Relaxed structures from a DFT study of interstitial N near the interface of SiO2 on Si3N4

They can include metastable forms and reference structures, such as a clean host or a free molecule. Learned potentials proposed many of the starting structures, and made any amorphous part.

A periodic cell (H11N82O75Si97, net moment 1 μB), relaxed in r2SCAN:
265
Lattice="11.3 0 0 0 11.3 0 0.0291 0.0511 25.4063" pbc="T T T"
O 6.28 10.142 0.119
Si 6.847 8.621 0.225
N 1.761 6.466 0.307
Si 3.193 9.733 0.284
O 10.467 10.595 0.328
O 8.962 5.911 0.367
N 10.697 7.87 0.42
Si 9.612 2.264 0.697
O 4.967 5.925 0.781
N 4.159 8.363 0.795
O 11.068 2.956 0.933
N 1.65 9.273 0.851
Si 1.131 2.017 1.055
Si 6.101 4.805 1.078
N 3.758 11.15 1.062
N 8.284 3.11 1.299
Si 3.459 3.829 1.297
Si 5.493 10.919 1.261
Si 9.979 6.625 1.399
N 6.255 1.044 1.6
O 2.538 2.54 1.665
N 5.065 3.515 1.709
N 6.6 7.967 1.815
N 9.248 0.883 1.853
Si 1.496 6.129 1.924
Si 10.596 11.131 1.888
N 11.174 5.513 1.988
Si 7.755 1.605 2.08
N 0.648 0.891 2.223
N 2.688 4.968 2.298
N 7.076 5.29 2.437
Si 5.003 8.42 2.353
Si 1.282 9.198 2.551
Si 5.497 2.16 2.706
Si 8.009 3.902 2.813
N 5.183 10.057 2.778
Si 7.36 6.936 2.947
N 9.118 7.115 2.89
H 10.251 9.054 2.941
N 10.963 9.773 2.857
Si 3.734 11.02 2.855
N 1.454 7.542 3.04
N 7.045 2.552 3.413
Si 10.951 4.615 3.439
H 3.586 6.899 3.44
N 2.361 10.189 3.489
N 4.286 1.256 3.598
N 0.853 3.432 3.725
N 9.47 3.854 3.741
N 4.366 7.494 3.673
Si 0.684 1.703 3.836
Si 2.358 4.24 3.805
H 9.682 1.752 4.152
N 10.483 1.268 4.526
Si 9.623 6.719 4.523
N 11.133 5.999 4.631
N 6.778 7.403 4.584
N 2.399 5.662 4.705
Si 1.316 6.905 4.67
N 1.949 1.152 4.893
N 3.436 3.518 4.915
Si 3.522 1.862 5.065
N 8.405 5.555 5.119
Si 5.193 7.187 5.144
Si 1.888 10.731 5.081
H 7.428 2.453 5.205
Si 9.028 4.03 5.469
N 0.374 10.362 5.728
N 9.221 7.786 5.812
Si 10.344 0.27 5.856
Si 3.333 4.955 5.892
Si 7.748 6.857 5.914
N 8.089 2.703 5.951
N 4.889 5.625 5.951
N 1.82 7.663 6.189
N 3.095 10.169 6.192
H 5.608 10.676 6.181
N 8.933 10.683 6.277
H 10.789 5.068 6.439
N 4.227 1.55 6.618
N 4.927 8.18 6.628
N 10.146 4.332 6.699
Si 3.249 8.568 6.761
Si 4.391 11.137 6.85
Si 9.236 9.075 6.865
N 2.325 5.108 7.322
N 10.792 0.749 7.405
Si 5.788 5.291 7.403
N 6.968 6.588 7.396
Si 7.514 2.489 7.545
Si 0.419 10.529 7.462
N 6.109 3.587 7.626
Si 1.705 6.645 7.626
N 7.626 9.181 7.712
Si 8.015 10.903 7.758
N 6.846 0.871 7.857
Si 6.269 8.152 7.871
N 10.671 9.18 7.904
Si 4.737 2.563 8.039
N 0.637 3.091 8.236
N 1.655 0.113 8.286
Si 10.282 3.719 8.256
N 2.877 7.8 8.439
Si 0.568 1.421 8.516
N 8.97 2.632 8.492
Si 1.998 4.007 8.618
N 4.367 10.861 8.552
N 0.389 6.647 8.747
N 4.81 5.63 8.759
N 3.365 3.125 8.869
N 1.872 8.822 8.952
Si 0.143 8.301 9.108
Si 5.745 0.402 9.182
N 8.883 11.13 9.227
H 5 4.956 9.492
Si 4.254 7.037 9.515
N 5.529 8.187 9.476
Si 2.855 11.084 9.455
Si 9.435 1.427 9.646
N 5.244 1.917 9.636
N 10.183 4.686 9.682
N 11.109 1.299 10.064
N 1.738 4.809 10.144
N 2.325 9.543 10.067
Si 0.207 5.591 10.211
H 9.484 4.378 10.343
N 6.444 10.663 10.305
Si 3.731 2.314 10.408
N 2.745 0.975 10.641
N 11.12 8.669 10.74
Si 8.029 11.174 10.704
H 8.911 7.23 10.845
Si 5.824 9.172 10.876
N 8.392 1.576 10.991
N 3.854 6.481 11.071
Si 2.919 4.989 11.372
Si 1.314 9.249 11.453
Si 0.65 1.074 11.575
N 3.741 3.505 11.705
Si 10.062 7.623 11.671
N 11.168 6.26 11.795
O 7.024 8.744 11.917
N 4.471 9.153 11.987
N 0.941 10.695 12.246
N 8.639 10.767 12.27
Si 3.775 7.62 12.377
N 2.05 7.996 12.447
Si 8.96 1.19 12.55
N 10.587 1.619 12.714
O 2.192 5.383 12.778
Si 1.133 6.603 12.937
O 5.651 4.702 12.985
Si 7.38 9.934 13.019
N 6.031 11.053 13.075
N 9.656 8.218 13.232
Si 4.516 3.545 13.292
H 10.167 9.077 13.429
Si 4.56 10.234 13.376
O 3.213 11.099 13.609
O 7.92 1.668 13.72
O 5.301 2.206 13.681
O 7.508 6.738 13.831
N 4.676 7.014 13.788
Si 1.627 10.766 13.806
Si 6.059 5.952 13.926
Si 6.422 1.126 14.022
Si 0.036 1.926 14.175
O 1.137 3.108 14.223
O 0.778 6.857 14.509
Si 8.463 7.933 14.456
O 0.831 0.579 14.637
O 3.558 3.79 14.628
O 1.398 9.431 14.679
N 7.561 9.401 14.651
N 4.831 9.517 14.946
O 10.241 2.272 15.298
O 6.27 5.191 15.35
Si 4.487 7.89 15.272
Si 2.212 3.293 15.428
Si 1.464 8.02 15.441
O 6.357 0.483 15.526
Si 6.282 10.139 15.666
O 2.99 7.621 15.789
O 9.178 7.712 15.887
O 2.416 1.86 16.228
O 5.572 7.386 16.388
O 1.509 4.339 16.508
Si 6.332 5.987 16.748
O 10.468 5.732 16.845
Si 10.243 1.995 16.874
O 0.781 8.216 16.888
O 8.75 1.521 17.199
Si 9.314 6.795 17.215
O 0.083 0.937 17.285
O 6.188 9.912 17.282
Si 1.69 0.875 17.352
O 7.813 6.173 17.374
Si 0.197 4.644 17.455
O 1.975 10.55 17.457
O 10.597 3.33 17.692
O 5.477 5.109 17.759
Si 1.208 9.242 18.086
O 4.689 2.762 18.365
Si 7.963 1.768 18.573
O 7.278 3.237 18.61
O 9.69 7.54 18.621
Si 5.834 10.741 18.636
O 6.823 0.684 18.743
O 2.263 1.547 18.719
Si 5.797 3.884 18.743
O 11.101 9.729 18.739
O 4.374 0.129 18.76
O 0.587 5.158 18.925
Si 3.825 1.616 19.121
O 2.074 8.378 19.186
Si 9.983 8.862 19.531
O 9.042 1.486 19.735
O 8.559 9.582 19.775
O 6.025 9.818 19.962
O 5.714 4.586 20.191
O 3.818 6.541 20.2
Si 0.725 4.978 20.522
Si 2.494 7.458 20.474
O 3.912 2.097 20.664
O 1.814 3.795 20.721
Si 7.371 9.829 20.867
O 1.315 6.435 20.978
O 10.603 8.746 21.044
Si 4.814 5.59 21.081
Si 8.952 0.984 21.266
O 10.637 4.545 21.307
Si 3.112 3.223 21.5
O 7.658 11.307 21.522
O 10.233 0.069 21.624
O 2.886 8.458 21.703
O 3.96 4.528 21.972
O 5.771 6.519 21.973
O 7.28 8.688 22.015
O 8.927 2.404 22.054
Si 10.834 9.958 22.128
O 1.113 10.268 22.351
Si 10.021 3.54 22.467
O 2.639 2.431 22.805
Si 6.795 7.383 22.866
Si 2.181 9.205 22.938
O 11.257 2.65 22.991
O 8.072 6.461 23.269
O 10.124 9.462 23.492
Si 1.381 2.91 23.666
O 9.325 4.313 23.718
O 1.42 4.595 23.727
O 1.258 8.148 23.764
O 3.652 6.54 23.982
O 3.211 9.825 24.041
Si 8.309 5.35 24.436
N 6.09 7.775 24.381
Si 2.512 5.493 24.544
H 9.509 1.81 24.74
O 1.476 1.86 24.903
O 6.894 4.757 25.016
Si 4.676 7.162 25.114
Si 9.937 9.274 25.078
O 3.334 4.23 25.155
O 8.42 8.881 25.34
Si 1.049 7.992 25.353

A periodic cell (H11N82O75Si97, charge -2, net moment 1 μB), relaxed in r2SCAN:
265
Lattice="11.3 0 0 0 11.3 0 0.0291 0.0511 25.4063" pbc="T T T"
O 6.337 10.125 0.147
O 9.011 5.887 0.305
N 1.831 6.472 0.334
Si 6.9 8.602 0.267
Si 3.239 9.723 0.311
O 10.517 10.576 0.299
N 10.746 7.839 0.371
Si 9.638 2.245 0.677
O 5.01 5.918 0.797
N 4.21 8.36 0.823
O 11.1 2.927 0.894
N 1.692 9.266 0.859
Si 1.17 2 1.04
Si 6.144 4.796 1.097
N 3.807 11.14 1.075
N 8.322 3.101 1.291
Si 3.496 3.819 1.316
Si 10.032 6.585 1.349
Si 5.539 10.905 1.284
N 6.292 1.04 1.598
O 2.584 2.516 1.628
N 5.107 3.506 1.716
N 9.275 0.856 1.8
N 11.223 5.469 1.936
N 6.658 7.952 1.851
Si 10.635 11.117 1.87
Si 1.537 6.122 1.957
Si 7.797 1.595 2.077
N 0.694 0.866 2.191
N 2.73 4.949 2.319
N 7.123 5.277 2.443
Si 5.065 8.408 2.393
Si 1.323 9.182 2.571
Si 5.54 2.151 2.718
Si 8.059 3.889 2.82
N 9.178 7.098 2.784
N 11.004 9.766 2.829
N 5.232 10.054 2.797
Si 3.779 11.018 2.881
Si 7.442 6.918 3
N 1.484 7.533 3.057
H 10.289 9.089 3.062
N 7.094 2.536 3.41
Si 11.001 4.583 3.419
H 3.704 6.857 3.537
N 2.41 10.176 3.492
N 4.334 1.264 3.614
N 0.909 3.395 3.69
N 9.517 3.811 3.734
N 4.49 7.468 3.714
Si 0.732 1.674 3.822
Si 2.395 4.241 3.846
H 9.774 1.915 4.142
N 10.488 1.267 4.441
Si 9.747 6.782 4.4
N 11.185 5.919 4.553
N 2.432 5.676 4.71
Si 1.315 6.902 4.724
N 6.941 7.426 4.667
N 2.004 1.141 4.865
N 3.457 3.531 4.977
N 8.505 5.614 5.014
Si 3.554 1.869 5.096
Si 1.927 10.718 5.093
H 7.506 2.446 5.211
Si 5.33 7.226 5.204
N 9.837 8.146 5.38
Si 9.075 4.086 5.468
N 0.379 10.461 5.672
Si 10.311 0.312 5.804
Si 3.322 5.005 5.95
N 8.127 2.752 5.967
N 4.883 5.669 6.02
Si 7.881 6.77 6.054
N 1.861 7.689 6.198
N 3.108 10.133 6.21
H 5.606 10.701 6.269
N 8.962 10.679 6.297
N 5.08 8.288 6.568
N 4.216 1.525 6.651
H 10.31 5.468 6.74
N 9.357 7.332 6.741
N 10.06 4.482 6.768
Si 3.366 8.513 6.787
Si 9.383 9.035 6.872
Si 4.358 11.11 6.905
N 10.777 0.874 7.328
N 2.296 5.169 7.359
N 6.948 6.508 7.45
Si 0.42 10.675 7.382
Si 5.766 5.251 7.46
Si 7.512 2.489 7.56
N 6.083 3.537 7.631
Si 1.826 6.79 7.732
N 7.665 9.196 7.744
Si 8.032 10.878 7.759
N 6.849 0.865 7.894
Si 6.345 8.143 7.875
N 10.845 9.34 7.96
Si 4.696 2.541 8.063
N 1.683 0.238 8.156
N 0.587 3.171 8.236
Si 10.252 3.8 8.286
N 3.172 7.68 8.312
Si 0.554 1.503 8.462
N 8.959 2.689 8.536
Si 1.969 4.055 8.613
N 4.297 10.805 8.617
N 3.282 3.075 8.86
N 4.856 5.512 8.871
N 0.601 6.961 8.952
Si 5.705 0.364 9.194
N 8.907 11.159 9.226
Si 0.291 8.636 9.299
Si 4.287 7.007 9.446
Si 2.675 10.957 9.413
N 5.608 8.13 9.487
H 5.217 4.945 9.63
N 10.228 4.853 9.633
Si 9.446 1.456 9.653
N 5.155 1.865 9.661
N 1.756 9.542 9.88
N 11.134 1.321 10.035
N 1.711 4.829 10.148
H 9.387 4.831 10.189
Si 0.255 5.752 10.199
N 6.457 10.651 10.313
Si 3.624 2.259 10.389
N 2.606 0.905 10.624
Si 8.044 11.18 10.69
Si 5.834 9.15 10.847
N 10.922 8.729 10.885
N 8.394 1.578 10.999
N 3.839 6.506 11.043
H 8.803 7.106 11.009
Si 2.913 5.017 11.34
Si 0.758 1.089 11.507
Si 1.175 9.295 11.473
N 3.683 3.482 11.687
Si 9.983 7.589 11.741
N 11.157 6.281 11.83
N 4.428 9.195 11.923
O 6.981 8.738 11.963
Si 3.728 7.656 12.315
N 0.929 10.745 12.292
N 8.631 10.766 12.274
N 2.016 8.05 12.433
Si 8.975 1.191 12.546
N 10.593 1.634 12.698
O 2.211 5.428 12.77
Si 1.135 6.637 12.925
O 5.602 4.726 12.952
Si 7.364 9.954 13.014
N 6.014 11.072 13.07
Si 4.48 3.549 13.249
N 9.604 8.192 13.309
Si 4.537 10.257 13.331
H 10.12 9.052 13.474
O 3.216 11.15 13.61
O 7.92 1.663 13.725
O 5.3 2.236 13.659
N 4.639 7.051 13.757
Si 1.629 10.808 13.82
Si 5.995 5.968 13.91
O 7.451 6.751 13.899
Si 6.411 1.147 14.002
Si 0.037 1.942 14.142
O 1.131 3.136 14.214
O 0.795 6.886 14.512
Si 8.402 7.96 14.5
O 3.553 3.799 14.617
O 0.842 0.617 14.674
N 7.527 9.441 14.665
O 1.434 9.472 14.71
N 4.8 9.541 14.919
Si 4.474 7.914 15.241
O 10.255 2.305 15.288
O 6.184 5.178 15.334
Si 2.204 3.32 15.408
Si 1.479 8.045 15.435
O 6.314 0.52 15.521
Si 6.239 10.175 15.642
O 2.997 7.636 15.817
O 9.108 7.769 15.95
O 2.413 1.902 16.244
O 5.57 7.402 16.361
O 1.5 4.37 16.494
Si 6.301 5.988 16.718
O 10.45 5.761 16.832
Si 10.242 2.029 16.855
O 0.786 8.231 16.887
O 8.745 1.557 17.178
Si 9.278 6.799 17.223
Si 1.68 0.908 17.348
O 0.072 0.974 17.306
O 6.147 9.935 17.265
Si 0.188 4.675 17.432
O 7.79 6.137 17.354
O 1.961 10.58 17.466
O 10.587 3.364 17.684
O 5.461 5.128 17.761
Si 1.204 9.261 18.077
O 4.696 2.778 18.361
Si 7.967 1.779 18.558
O 7.279 3.248 18.621
O 9.664 7.517 18.645
Si 5.83 10.756 18.626
O 6.826 0.694 18.727
O 2.264 1.566 18.723
Si 5.8 3.906 18.74
O 11.085 9.723 18.726
O 4.374 0.147 18.775
O 0.59 5.189 18.904
Si 3.826 1.637 19.117
O 2.077 8.412 19.188
Si 9.984 8.848 19.531
O 9.055 1.47 19.706
O 8.565 9.576 19.78
O 6.034 9.834 19.955
O 5.727 4.614 20.188
O 3.828 6.564 20.18
Si 0.739 5 20.497
Si 2.506 7.484 20.468
O 3.927 2.125 20.656
O 1.835 3.822 20.692
Si 7.377 9.834 20.868
O 1.328 6.455 20.961
O 10.627 8.735 21.033
Si 4.824 5.622 21.073
Si 8.985 0.972 21.239
O 10.656 4.553 21.279
Si 3.124 3.253 21.488
O 7.68 11.314 21.511
O 10.263 0.051 21.594
O 2.916 8.469 21.701
O 8.972 2.395 22.016
O 3.969 4.558 21.958
O 5.767 6.559 21.964
O 7.281 8.702 22.021
Si 10.863 9.944 22.123
Si 10.05 3.542 22.441
O 1.142 10.256 22.354
O 2.658 2.456 22.787
Si 6.804 7.393 22.88
O 11.296 2.675 22.969
Si 2.22 9.203 22.956
O 8.071 6.442 23.232
O 10.144 9.449 23.474
Si 1.412 2.928 23.673
O 9.322 4.304 23.668
O 1.461 4.609 23.741
O 1.31 8.134 23.767
O 3.701 6.538 23.997
O 3.252 9.82 24.055
Si 8.317 5.336 24.41
N 6.13 7.77 24.405
Si 2.56 5.496 24.574
H 9.521 1.821 24.708
O 1.511 1.851 24.878
O 6.911 4.747 25.01
Si 4.715 7.159 25.146
Si 9.982 9.25 25.071
O 3.379 4.227 25.166
O 8.463 8.857 25.323
Si 1.104 7.983 25.366

A periodic cell (H11N82O75Si97, charge -2, net moment 1 μB), relaxed in r2SCAN:
265
Lattice="11.3 0 0 0 11.3 0 0.0291 0.0511 25.4063" pbc="T T T"
O 6.27 10.112 0.07
Si 6.834 8.591 0.181
O 8.972 5.862 0.299
N 1.759 6.438 0.319
Si 3.185 9.696 0.288
O 10.477 10.542 0.322
N 10.687 7.823 0.387
Si 9.618 2.199 0.677
O 4.978 5.868 0.716
N 4.156 8.325 0.756
O 11.069 2.904 0.894
N 1.649 9.225 0.868
Si 1.135 1.971 1.036
Si 6.096 4.732 1.024
N 3.756 11.111 1.051
Si 5.494 10.884 1.231
N 8.294 3.053 1.265
Si 3.443 3.804 1.32
Si 9.975 6.562 1.36
N 6.26 1.007 1.562
O 2.533 2.501 1.642
N 5.06 3.46 1.667
N 6.585 7.909 1.742
N 9.248 0.822 1.823
Si 1.497 6.093 1.949
Si 10.609 11.084 1.889
N 11.175 5.471 1.969
Si 7.76 1.556 2.06
N 0.658 0.844 2.196
N 2.692 4.948 2.32
Si 5.005 8.373 2.322
N 7.082 5.219 2.356
Si 1.297 9.131 2.579
Si 5.498 2.115 2.687
N 5.209 10.01 2.732
Si 8.019 3.852 2.783
N 9.088 7.051 2.797
Si 7.333 6.862 2.866
N 10.975 9.72 2.851
Si 3.759 10.969 2.853
H 10.255 9.016 2.972
N 1.476 7.479 3.081
N 7.052 2.507 3.382
Si 10.957 4.593 3.445
H 3.366 7.171 3.418
N 2.389 10.13 3.486
N 4.317 1.188 3.578
N 4.311 7.467 3.601
N 0.866 3.413 3.709
N 9.47 3.82 3.717
Si 0.702 1.688 3.817
Si 2.385 4.234 3.848
H 9.723 1.841 4.151
Si 9.582 6.705 4.441
N 6.685 7.283 4.44
N 10.485 1.263 4.47
N 11.096 6 4.603
N 1.97 1.119 4.84
N 3.519 3.473 4.818
N 2.372 5.564 4.841
Si 1.325 6.835 4.769
Si 3.543 1.833 5.039
N 8.397 5.53 5.066
Si 5.12 7.149 5.082
Si 1.897 10.702 5.064
H 7.444 2.4 5.24
Si 9.019 4.016 5.458
N 9.032 7.886 5.523
N 0.35 10.411 5.691
Si 10.332 0.322 5.844
Si 7.665 6.833 5.784
N 8.112 2.679 5.963
N 4.842 5.652 5.969
Si 3.354 4.786 6.07
N 1.805 7.698 6.203
N 3.038 10.173 6.25
N 8.893 10.8 6.233
H 5.537 10.704 6.264
H 10.765 5.093 6.423
N 4.984 8.272 6.446
N 4.182 1.555 6.615
Si 9.018 9.121 6.628
N 10.132 4.345 6.676
Si 3.303 8.532 6.759
Si 4.317 11.162 6.923
N 6.958 6.629 7.308
N 10.851 0.84 7.362
N 2.209 5.186 7.429
Si 5.778 5.297 7.381
Si 0.591 10.735 7.373
Si 7.505 2.519 7.572
N 6.15 3.613 7.619
N 7.511 9.285 7.559
Si 1.819 6.797 7.763
Si 6.234 8.193 7.764
N 10.198 8.663 7.779
Si 7.998 10.953 7.751
N 6.842 0.914 7.882
Si 4.597 2.751 7.939
N 11.272 9.364 8.168
N 1.757 0.291 8.255
N 0.573 3.169 8.306
Si 10.266 3.805 8.267
N 3.159 7.73 8.295
Si 0.582 1.51 8.538
N 8.981 2.689 8.522
N 4.328 10.866 8.628
Si 1.93 4.083 8.694
N 4.918 5.597 8.825
N 3.236 3.115 8.929
N 0.731 6.981 9.105
Si 5.705 0.483 9.181
N 8.914 11.156 9.201
Si 4.285 7.054 9.429
N 5.59 8.204 9.428
Si 0.635 8.626 9.533
Si 2.776 11.022 9.507
N 5.175 1.991 9.603
N 10.236 4.907 9.584
H 5.278 5.016 9.574
Si 9.466 1.466 9.655
H 9.316 5.233 9.849
N 11.144 1.298 10.085
N 2.003 9.573 10.082
N 1.671 4.783 10.259
Si 0.26 5.75 10.263
N 6.45 10.726 10.293
Si 3.679 2.319 10.408
N 2.687 0.955 10.709
Si 8.047 11.2 10.679
Si 5.836 9.212 10.808
N 8.419 1.589 10.995
N 3.834 6.537 11.029
H 8.93 7.261 10.963
N 11.104 8.802 11.013
Si 2.924 5.032 11.382
Si 0.786 1.141 11.566
Si 1.322 9.378 11.646
N 3.722 3.523 11.728
Si 10.083 7.673 11.778
N 11.192 6.317 11.884
O 7.003 8.776 11.905
N 4.465 9.217 11.94
Si 3.789 7.666 12.335
N 8.65 10.78 12.258
N 0.991 10.831 12.4
Si 8.999 1.201 12.545
N 2.101 8.083 12.563
N 10.612 1.654 12.737
O 2.26 5.467 12.824
O 5.663 4.732 12.969
Si 1.177 6.666 12.982
Si 7.381 9.963 12.995
N 6.039 11.089 13.077
Si 4.521 3.574 13.278
N 9.653 8.252 13.338
Si 4.564 10.277 13.349
H 10.133 9.132 13.508
O 7.949 1.67 13.728
O 5.331 2.255 13.693
O 3.265 11.19 13.696
N 4.707 7.055 13.761
Si 6.066 5.979 13.91
O 7.514 6.768 13.872
Si 1.676 10.877 13.928
Si 6.44 1.159 14.014
Si 0.048 1.987 14.182
O 1.162 3.163 14.236
Si 8.438 7.982 14.502
O 0.796 6.918 14.557
N 7.548 9.451 14.65
O 3.59 3.821 14.651
O 0.852 0.673 14.758
O 1.453 9.526 14.788
N 4.83 9.542 14.926
Si 4.51 7.914 15.243
O 10.267 2.372 15.32
O 6.267 5.196 15.335
Si 2.235 3.342 15.434
O 6.348 0.525 15.53
Si 1.508 8.071 15.465
Si 6.268 10.18 15.639
O 3.028 7.642 15.809
O 9.105 7.775 15.967
O 2.436 1.928 16.282
O 5.593 7.402 16.373
O 1.513 4.386 16.517
Si 6.327 5.991 16.728
O 10.457 5.767 16.837
Si 10.247 2.059 16.881
O 0.817 8.231 16.92
O 8.751 1.567 17.181
Si 9.286 6.801 17.235
O 0.072 0.999 17.33
O 6.172 9.932 17.261
Si 1.679 0.926 17.367
Si 0.197 4.689 17.448
O 7.801 6.14 17.394
O 1.956 10.597 17.489
O 10.591 3.384 17.725
O 5.461 5.112 17.735
Si 1.206 9.275 18.102
O 4.687 2.763 18.348
Si 7.96 1.776 18.555
O 7.272 3.243 18.613
Si 5.829 10.75 18.616
O 6.82 0.692 18.726
Si 5.789 3.892 18.719
O 9.677 7.519 18.653
O 11.082 9.735 18.741
O 4.371 0.139 18.763
O 2.258 1.565 18.751
O 0.6 5.212 18.916
Si 3.826 1.627 19.12
O 2.067 8.422 19.22
Si 9.975 8.855 19.53
O 9.042 1.466 19.709
O 8.554 9.586 19.759
O 6.021 9.823 19.943
O 5.699 4.591 20.167
O 3.797 6.542 20.174
Si 0.733 4.99 20.507
Si 2.487 7.47 20.481
O 3.934 2.114 20.659
O 1.828 3.809 20.694
Si 7.366 9.824 20.85
O 1.311 6.444 20.989
O 10.591 8.727 21.039
Si 4.799 5.596 21.053
Si 8.956 0.965 21.24
O 10.645 4.531 21.274
Si 3.115 3.232 21.489
O 7.655 11.301 21.507
O 10.233 0.047 21.6
O 2.9 8.446 21.719
O 5.761 6.534 21.919
O 8.938 2.388 22.018
O 3.961 4.537 21.958
O 7.285 8.675 21.989
Si 10.83 9.939 22.122
O 1.111 10.242 22.334
Si 10.037 3.518 22.432
O 2.642 2.432 22.785
Si 6.791 7.366 22.834
O 11.274 2.628 22.947
Si 2.175 9.188 22.949
O 8.055 6.418 23.217
O 10.12 9.447 23.479
Si 1.384 2.892 23.66
O 9.331 4.288 23.666
O 1.409 4.576 23.716
O 1.255 8.129 23.769
O 3.631 6.503 23.962
O 3.192 9.825 24.041
N 6.075 7.749 24.333
Si 8.3 5.306 24.389
Si 2.496 5.467 24.559
H 9.519 1.756 24.713
O 1.478 1.823 24.874
O 6.892 4.69 24.953
Si 4.67 7.124 25.085
Si 9.934 9.233 25.069
O 3.299 4.199 25.169
O 8.407 8.846 25.282
Si 1.046 7.958 25.363
